DFT results

With GGA-PBEsol, we obtain for the (11-20) ilmenite nickel titanate surface in No. 148 (5.0 Å film) (remark: not the ground state) an electron affinity χ of 5.58 eV.
Calculations on the (010) surface of InSb2Se in P-1 (7.0 Å film) with GGA-PBEsol yield an electron affinity χ of 3.88 eV.